1. monoclinic InAl3GaSb5 (Cm): r2SCAN+D4 lowest photon energy hν with α ≥ 10 μm⁻¹ 2.022 eV, reflectance (589 nm) 42.23 %, real refractive index (589 nm) 4.602, real refractive index (193 nm) 0.825, 193 nm extinction coefficient 2.270
2. orthorhombic SrTaNO2 (Ima2): r2SCAN lowest photon energy hν with α ≥ 10 μm⁻¹ 2.438 eV, reflectance (589 nm) 22.27 %, real refractive index (589 nm) 2.759, 589 nm extinction coefficient 0.262, real refractive index (193 nm) 2.014, 193 nm extinction coefficient 1.097
3. trigonal Sr2MgH6 (P-3m1): r2SCAN (remark: doubtful: two programs disagree under PBEsol) lowest photon energy hν with α ≥ 10 μm⁻¹ 4.127 eV
4. cubic Ca12SnSi3O4 (Im-3m): PBE0 lowest photon energy hν with α ≥ 10 μm⁻¹ 1.203 eV, reflectance (589 nm) 31.53 %, real refractive index (589 nm) 3.149, 589 nm extinction coefficient 1.088, real refractive index (193 nm) 1.292, 193 nm extinction coefficient 1.875
5. monoclinic ordered ZrSe0.25S0.75 (C2): r2SCAN lowest photon energy hν with α ≥ 10 μm⁻¹ 0.779 eV, reflectance (589 nm) 46.70 %, real refractive index (589 nm) 3.315, 589 nm extinction coefficient 2.502, real refractive index (193 nm) 2.496, 193 nm extinction coefficient 1.776
6. monoclinic ordered PbSe0.375S0.625 (P2/m): r2SCAN lowest photon energy hν with α ≥ 10 μm⁻¹ 1.747 eV, reflectance (589 nm) 44.65 %, real refractive index (589 nm) 4.852, 589 nm extinction coefficient 0.904, real refractive index (193 nm) 0.803, 193 nm extinction coefficient 1.551
7. Mg4TeSe3 (Pm-3m): r2SCAN lowest photon energy hν with α ≥ 10 μm⁻¹ 3.804 eV, reflectance (589 nm) 21.10 %, real refractive index (589 nm) 2.699, 589 nm extinction coefficient 0.005, real refractive index (193 nm) 2.284, 193 nm extinction coefficient 1.951
8. cubic LiTiIrSn (F-43m): mBJ lowest photon energy hν with α ≥ 10 μm⁻¹ 1.603 eV, reflectance (589 nm) 56.96 %, real refractive index (589 nm) 5.840, 589 nm extinction coefficient 2.736, real refractive index (193 nm) 1.800, 193 nm extinction coefficient 2.209